Calculated properties

Crystal & Space group & Method & Result \\
\hline
Zr3Sn2Se8 & C2/m & r2SCAN+rVV10 & nearest neighbours (Zr–Se) 2.60 Å; nearest neighbours (Sn–Se) 2.88 Å \\
cubic Re₂₄Mo₅ & No. 217 & DFT-r2SCAN & interband ε2 (3 eV) 24; interband ε2 (5 eV) 18 \\
cubic PtIrV₆ & No. 200 & DFT-r2SCAN & interband ε2 (0.5 eV) 95; interband ε2 (0.75 eV) 78; interband ε2 (1 eV) 51; interband ε2 (1.25 eV) 51; interband ε2 (1.5 eV) 54; interband ε2 (2 eV) 40 \\
TiPd2Au & P4/mmm & DFT-r2SCAN & wavelength (dip in reflectance) 530 nm; reflectance (dip in reflectance) 52 % \\
cubic La₂BaO₄ & No. 227 & r2SCAN + spin-orbit coupling & valence split off energy 0.031 eV; valence spin splitting 0.00 meV; valence spin splitting coefficient α 0.00 eV Å; conduction spin splitting 0.00 meV; conduction spin splitting coefficient α 0.00 eV Å \\
rhombohedral Cr₂AlGaO₆ & No. 146 & r2SCAN+U shifted to the HSE06 gap & onset of direct absorption at 1 per μm 4.73 eV; calculated onset above band gap 0.12 eV; onset of direct absorption at 10 per μm 5.03 eV; direct absorption at 589 nm 0.00 per μm; efficiency of an ideal solar cell 0.5 μm thick by direct absorption 0.0 % \\
monoclinic Ru₂Mo & No. 12 & DFT-r2SCAN & permittivity at 633 nm (ε1) -2.2; permittivity at 633 nm (ε2) 39 \\
Y3Mg2RhIr2Sn & Amm2 & DFT-r2SCAN & mean Bader basin volume (Y) 15.6 Å³; mean Bader basin volume (Mg) 7.0 Å³; mean Bader basin volume (Rh) 33.7 Å³; mean Bader basin volume (Ir) 34.8 Å³; mean Bader basin volume (Sn) 22.8 Å³ \\